Computed values

We ran TASK on r2SCAN geometries on P63mc ZnO containing 1.2×10²¹ cm⁻³ of Tl_Zn substitutional defects (2.78% of Zn sites) (periodic array of neutral dopants, at the undoped r2SCAN lattice, no spin-orbit coupling) (remark: not checked against measurements; its carriers are neither clearly free nor bound) and found that its mean energy of the minority-spin Tl s level in the conduction band (above the valence band edge) is 2.32 eV, its bottom of the minority-spin Tl s level in the conduction band (above the valence band edge) is 2.04 eV, its top of the minority-spin Tl s level in the conduction band (above the valence band edge) is 2.40 eV, its filling of the minority-spin Tl s level in the conduction band is 0.0 % and its share on Tl of the minority-spin Tl s level in the conduction band is 33 %.